Calculated properties

According to HSE06 hybrid DFT, MgAs2 [#98] has a computed band gap of 1.49 eV.